Simulation summary

With DFT-r2SCAN, we obtain for a Mg atom occupying a Na lattice site (Mg_Na) (site 1 of 2) in rhombohedral Na2PbCdCl6 (R3) (1 out of 8) a unit-cell edge length a of 6.949 Å, a length of lattice vector c of 19.10 Å, a ⟨dNN⟩ (dopant site, 6-fold coordination) of 2.542 Å and a per-atom volume change ΔV/V0 of 0.080 %.
Calculations on La substituting for Sc (site 2 of 2) in Sc2S3 (Fddd) (6.25% La) with DFT-HSE06 yield a unit-cell edge length a of 7.547 Å, a b-axis length of 10.55 Å, a length of lattice vector c of 22.16 Å, a ⟨dNN⟩ (dopant site, 6-fold coordination) of 2.784 Å and a per-atom volume change ΔV/V0 of 3.336 %.
Calculations on cubic Pd6BBi2 (Fm-3m) with DFT-r2SCAN yield a unit-cell edge length a of 8.424 Å.
Calculations on a Si atom occupying a P lattice site (Si_P) in tetragonal ordered AlP0.25As0.75 (P-4m2) (1 out of 4) with DFT-r2SCAN yield a unit-cell edge length a of 3.975 Å, a length of lattice vector c of 11.38 Å, a ⟨dNN⟩ (dopant site, 4-fold coordination) of 2.450 Å and a per-atom volume change ΔV/V0 of 0.891 %.
With DFT-r2SCAN, we obtain for monoclinic SnSi8C (Cm) a unit-cell edge length a of 19.77 Å, a b-axis length of 3.742 Å, a length of lattice vector c of 5.350 Å, a density of 3.094 g/cc, a mean NN distance of 2.215 Å and a cell angle beta (conventional cell) of 105.4 °.
Calculations on a N atom occupying an O lattice site (N_O) (site 5 of 6) in rhombohedral Cd3InGaO6 (R3m) (16.7% N doping) with DFT-r2SCAN yield a unit-cell edge length a of 3.449 Å, a length of lattice vector c of 45.31 Å, a ⟨dNN⟩ (dopant site, 4-fold coordination) of 2.264 Å and a per-atom volume change ΔV/V0 of 1.049 %.
With DFT-HSE06, we obtain for N substituting for O in BeCdO2 (I-42d) (3.12% N) a unit-cell edge length a of 4.622 Å, a length of lattice vector c of 7.785 Å, a ⟨dNN⟩ (dopant site, 2-fold coordination) of 1.719 Å and a per-atom volume change ΔV/V0 of 0.400 %.
Calculations on P substituting for O in Ni2GeO4 (Fd-3m) (1 in 32) with DFT-r2SCAN yield a unit-cell edge length a of 8.282 Å, a mean distance between the dopant and the closest atom of 2.137 Å and a per-atom volume change ΔV/V0 of 2.191 %.
With DFT-r2SCAN, we obtain for Ga substituting for In (site 1 of 2) in Sr9In3O2 (P-3) (1 in 9) a unit-cell edge length a of 7.470 Å, a length of lattice vector c of 9.149 Å, a ⟨dNN⟩ (dopant site, 12-fold coordination) of 3.700 Å and a per-atom volume change ΔV/V0 of -0.520 %.
Calculations on Al substituting for Cu in infinite-layer SrCuO2 (P4/mmm) (8.33% Al) with DFT-r2SCAN yield a unit-cell edge length a of 3.914 Å, a length of lattice vector c of 3.439 Å, a ⟨dNN⟩ (dopant site, 4-fold coordination) of 1.844 Å and a per-atom volume change ΔV/V0 of 0.147 %.
Calculations on trigonal ordered InP0.5As0.5 (P3m1) with DFT-r2SCAN yield a unit-cell edge length a of 4.238 Å and a length of lattice vector c of 27.86 Å.
Calculations on a Cd atom occupying an Ag lattice site (Cd_Ag) in triclinic AgC2N2H4S (P-1) (1 out of 6) with DFT-PBEsol yield a unit-cell edge length a of 6.045 Å, a b-axis length of 6.326 Å, a length of lattice vector c of 7.207 Å, a ⟨dNN⟩ (dopant site, 2-fold coordination) of 2.439 Å and a per-atom volume change ΔV/V0 of 2.669 %.